DFT results

At the HSE06 level, a (11-20) slab of CdInAsS [R3m, no. 160] (6.3 Å thin film) shows an E_vac − E_CBM of 3.89 eV.
According to PBEsol, Cd on the Cu site in Ni3Cu [C2/m, no. 12] (1-in-9 replacement) (remark: doubtful) has a total spin magnetic moment of the cell of 14.17 μB.
According to MACE-MPA-0 (machine-learned potential), S on the Te site (next to 1 Be) in BeCd4Te5 [Cm, no. 8] (1-in-15 replacement) has a substitution energy E_sub of -0.36 eV.
At the rev-vdW-DF2 level, a neutral Se vacancy (site 7 of 9) in Ta2Se9 [P-1] (44-atom cell) shows a calculated largest spacing between adjacent energy levels near the Fermi level of 0.456 eV and a calculated energy separation between the highest filled and lowest empty states of 0.456 eV.